DFT results

rev-vdW-DF2 run on hydrogen-transfer step H₂O₂* + Me-amd* → OOH* + HMe-amd* over Cu(111), HMe-amd: N,N'-dimethylacetamidine, Me-amd: N,N'-dimethylacetamidinate (remark: this method missed its lab check; a lower minimum lies just before the saddle; the top lies below the separated reactants or products) finished: activation barrier from the separately adsorbed reactants = -0.07 eV
r2SCAN+rVV10//rev-vdW-DF2 run on adsorbate reaction HF* + O* ⟶ OH* + F* on the (321) surface of molybdenum (remark: the same calculation in rev-vdW-DF2 missed its lab check) finished: activation barrier from the separately adsorbed reactants = 0.01 eV
RPBE//rev-vdW-DF2 run on conversion of adsorbed NH₃ and adsorbed chlorine into adsorbed NH₂ and adsorbed HCl on Al/Co-terminated CoAl(110) finished: activation barrier from the separately adsorbed reactants = 1.77 eV
rev-vdW-DF2 run on surface reaction N(CH₃)₃(ads) + O(ads) → CH₃N(CH₂)CH₃(ads) + OH(ads) on Ru(0001) (remark: this method missed its lab check) finished: activation barrier from the separately adsorbed reactants = 1.54 eV
optB88-vdW//rev-vdW-DF2 run on surface reaction CH₃CH₂OH(ads) + Cl(ads) → CH₃CH₂O(ads) + HCl(ads) on Co(0001) (remark: the same calculation in rev-vdW-DF2 missed its lab check) finished: activation barrier from the separately adsorbed reactants = 1.08 eV
optB88-vdW//rev-vdW-DF2 run on reaction TiCpCl2* + AlH3Cl* → TiHCpCl2* + AlH2Cl* on Al-terminated γ-TiAl(110) (remark: the same calculation in rev-vdW-DF2 missed its lab check; a bond is so stretched that an adsorbate may be little more than its pieces; the barrier may be far too high, as the path may not begin at the reactant's lowest pose; further bonds break past the saddle) finished: activation barrier from the separately adsorbed reactants = 0.38 eV
optB88-vdW//rev-vdW-DF2 run on the reaction H2* + I* → HI* + H* on Si-terminated tetragonal MoSi2(112) (remark: the same calculation in rev-vdW-DF2 missed its lab check) finished: activation barrier from the separately adsorbed reactants = 0.94 eV
RPBE//rev-vdW-DF2 run on the reaction Ti(CH3)2* + H* → Ti(CH3)* + CH4* on Si-terminated C49-TiSi2(021) (axes a < c < b) (remark: a bond is so stretched that an adsorbate may be little more than its pieces; the barrier may be far too high, as the path may not begin at the reactant's lowest pose; the path may not begin at the reactant's pose) finished: activation barrier from the separately adsorbed reactants = 1.09 eV
optB88-vdW//rev-vdW-DF2 run on reaction Sc(Me-amd)Cp2* + H* → ScCp2* + HMe-amd* on Al/Sc-terminated Al3Sc(111), HMe-amd: N,N'-dimethylacetamidine, Me-amd: N,N'-dimethylacetamidinate (remark: the same calculation in rev-vdW-DF2 missed its lab check; only an estimate, as no saddle converged) finished: activation barrier from the separately adsorbed reactants = 2.58 eV
RPBE//rev-vdW-DF2 run on the reaction Me-amd* + CH3CH2OH* → HMe-amd* + CH3CH2O* on Rh(111), HMe-amd: N,N'-dimethylacetamidine, Me-amd: N,N'-dimethylacetamidinate finished: activation barrier from the separately adsorbed reactants = 0.76 eV
RPBE//rev-vdW-DF2 run on the reaction Ti(N(CH3)2)(NH2)* + H* → Ti(NH2)* + HN(CH3)2* on N/Ti-terminated TiN(100) (remark: the saddle is only one stage's, and another may be higher; DFT didn't follow the whole path) finished: activation barrier from the separately adsorbed reactants = 1.45 eV
rev-vdW-DF2 run on Ta(CH₃)₄Cl* + H* -> Ta(CH₃)₃Cl* + CH₄* step on the Al-terminated Al₃Ta(110) slab (remark: this method missed its lab check; a lower path, on which other bonds change too, may exist; a lower minimum lies just before the saddle) finished: activation barrier from the separately adsorbed reactants = 0.61 eV